| compound | case | functional | remark | decimal logarithm of the rate constant k in reciprocal seconds at 200 °C | decimal logarithm of the rate constant k in reciprocal seconds at 300 °C | decimal logarithm of the rate constant k in reciprocal seconds at 400 °C |
|---|---|---|---|---|---|---|
| P migration toward the interior of rhodium at its stepped (211) surface | 1.4 P atoms/nm², from the most stable surface site to the most stable site 2.15–4.3 Å below the surface | RPBE + harmonic transition-state theory on rescaled rev-vdW-DF2 geometries and vibrations | not checked against measurements; a lower route may have been missed | -26.0 | -19.3 | -14.6 |
| C diffusion into the Mo(100) surface | θ_C = 1.3 atoms/nm², lowest surface minimum → lowest subsurface minimum ≤ 2.15 Å deep | BEEF-vdW + harmonic transition-state theory on rescaled rev-vdW-DF2 geometries and vibrations | the same calculation in rev-vdW-DF2 missed its lab check | -28.1 | -20.9 | -15.9 |